Calculated properties

Fe3Nb5 (#166) was studied in r2SCAN, where its density ρ equals 8.35 g/cm^3, its cohesive energy per atom equals 5.61 eV/atom and its DOS(EF) equals 0.922 per eV per atom.
Within r2SCAN, HfMg2O4 (#91) (ISPIN = 1) is found to have a density ρ of 5.91 g/cm^3 and a cohesive energy per atom of 6.30 eV/atom.
Within r2SCAN+rVV10, Ag5O4P (#82) is found to have a density ρ of 7.57 g/cm^3, an energy above the convex hull of competing phases of 128 meV/atom and a cohesive energy per atom of 3.95 eV/atom.
IK3O3Te (#143) was studied in r2SCAN, where its density ρ equals 2.76 g/cm^3, its energy above the convex hull of competing phases equals 79 meV/atom and its cohesive energy per atom equals 3.40 eV/atom.
When GePdS3 (monoclinic) is measured, the density is 4.298 g/cm³ (X-ray density). GePdS3 (#58) was studied in rev-vdW-DF2, where its density ρ equals 4.06 g/cm^3 and its energy above the convex hull of competing phases equals 12 meV/atom.
TaVC (P3m1) was studied in r2SCAN, where its density ρ equals 10.92 g/cm^3, its energy above the convex hull of competing phases equals 58 meV/atom, its cohesive energy per atom equals 7.32 eV/atom and its DOS(EF) equals 0.30 per eV per atom.
Within r2SCAN+rVV10, Sb2Si2Te (#147) is found to have a density ρ of 4.90 g/cm^3, an energy above the convex hull of competing phases of 87 meV/atom, a cohesive energy per atom of 3.50 eV/atom and a DOS(EF) of 0.15 per eV per atom.
In the lab, Al3BC3 (phase not stated) shows a density of 2.58 g/cm³ (ceramic). Al3BC3 (#194) was studied in r2SCAN, where its density ρ equals 2.67 g/cm^3, its energy above the convex hull of competing phases equals 6 meV/atom and its cohesive energy per atom equals 5.90 eV/atom.